crystal, space group, system, theory, remark, result, experiment
thallous fluoride-II, -, "nanosheet, 1 layer", HSE06@PBE, -, calculated min. direct gap 4.609 eV, -
CuAuGe2, "P-3m1, trigonal", -, DFT (PBEsol), doubtful: it includes the strain energy of another functional's geometry, formation enthalpy 0.0 eV per atom, -
Na3Cl2Br(11-20), "P-6m2, hexagonal", 6.0 Å film, DFT (PBE), -, ionization potential 6.2 eV, -
Nb2CN, Pmmn, "neutral C interstitial, 32-atom cell, from the pure elements", PET-OMAD-S (machine-learned potential), -, E_f 4.3 eV, -
Ni2LaSi2(100), "I4/mmm, tetragonal", 8.2 Å film, DFT (PBEsol), -, avg. NN distance rNN 2.402 Å; slab thickness between the outermost nuclei 6.203 Å; minimum distance between any two atoms 2.235 Å, -
NiPtGe(100), "Pmmn, orthorhombic", 9.8 Å film, DFT (PBEsol), -, avg. NN distance rNN 2.353 Å; slab thickness between the outermost nuclei 8.850 Å; minimum distance between any two atoms 2.282 Å, -
delta-SnAu, -, -, DFT (r2SCAN), -, density of electronic states g(E) within roughly 0.2 eV on either side of the Fermi level 0.307 states/eV per atom; mean magnitude of the group velocity on the Fermi surface 11.86 10⁵ m/s, -
Al4B4N4Sb3As, "P-6m2, hexagonal", -, PET-MAD-S 1.6+D3(BJ) (machine-learned potential), -, average volume per atom 18 Å³ per atom, -
WNbSi4, C2/m, "Ta substituting for Nb, 1 in 6", DFT (PBE), -, substitutional energy 0.2 eV, -
theta-aluminium oxide(001), -, 21.9 Å film, DFT (PBEsol), -, E_vac − E_CBM 3.7 eV, Al2O3 (phase not stated): electron affinity 1.92 eV
TiSiGe(100), "Fdd2, orthorhombic", 6.1 Å film, DFT (PBE), -, vacuum work function 4.0 eV, -
Ir (iridium), -, "neutral C interstitial (C_i), 27-atom cell, from the pure elements", DFT (r2SCAN), -, E_f 2.8 eV, -
zinc-blende AlAs, F-43m, "(110) surface, 6.0 Å film", hybrid DFT (HSE06), -, E_vac − E_CBM 4.8 eV, "AlAs (zincblende, F-43m): electron affinity 3.5 eV (298 K)"
A-type scandium(III) oxide(0001), -, 16.7 Å film, DFT (PBEsol), -, calculated min. direct gap 3.972 eV, "bulk Sc2O3 (bixbyite, Ia-3): band gap 6.3 eV"
CuCr2Se4, I41/amd, "Al substituting for Cu, 1 in 4", DFT (PBEsol), -, "a-axis lattice constant 7.282 Å; unit-cell edge length c 10.29 Å; ⟨dNN⟩ (dopant site, 4-fold coordination) 2.399 Å; volumetric strain based on volume per atom 2.168 %", -
CsAlO2 (caesium aluminate), "Fd-3m, cubic", "substitutional Ge on the Al site (Ge_Al), 1 in 8", DFT (PBE), -, M_tot per cell 0.926 Bohr magnetons; maximum local spin moment 0.147 Bohr magnetons, -
ordered ZnGe0.5Si0.5N2, "P21, monoclinic", -, DFT (r2SCAN), -, average volume per atom 11 Å³ per atom, -
Ni2GaAl, Fm-3m, -, DFT (PBEsol), -, density of electronic states g(E) within roughly 0.4 eV on either side of the Fermi level 0.460 states/eV per atom, -
VMn2PO7, "Cm, monoclinic", -, HSE03, -, calculated energy band gap 1.6 eV, -
NiPdGe, "Amm2, orthorhombic", -, DFT (PBE), -, B0 159 GPa, -
NbTiGe2Si2(100), "C2, monoclinic", 6.4 Å film, DFT (PBEsol), -, avg. NN distance rNN 2.571 Å; slab thickness between the outermost nuclei 4.622 Å; minimum distance between any two atoms 2.504 Å, -
Ge5Si2C3, R3m, "(11-20) surface, 5.2 Å film", DFT (r2SCAN), -, density of electronic states g(E) within roughly 0.2 eV on either side of the Fermi level 0.273 states/eV per atom, -
TiSnSSe3, Pm, -, PBE+D3(BJ), without LO-TO splitting, highest Γ-point phonon frequency 327 cm⁻¹, -
zinc-blende SiGe, F-43m, "Al substituting for Si, 1 in 16", PET-MAD-S 1.6 (machine-learned potential), -, substitutional energy 0.1 eV, -